## ordered InSb$_{0.5}$P$_{0.5}$ in I-42d, no. 122
an estimate of the branch point (r2SCAN+rVV10) results
height of the branch point above the valence-band top: 0.23 eV

## cubic Ag(111)/orthorhombic ZnAs(100) junction
r2SCAN+rVV10 results
shortest distance across: 2.48 Å
interface dipole: -0.550 eV

## Sc$_2$Se$_3$ (scandium sesquiselenide) in Fddd, no. 70
r2SCAN meta-GGA results
calculated band gap: 0.98 eV
measured: band gap 2.13 eV

## P63/mmc Zn(0001) on R-3m KNdS2(10-14)
r2SCAN+rVV10 results
shortest distance across: 2.40 Å
interface dipole: 1.16 eV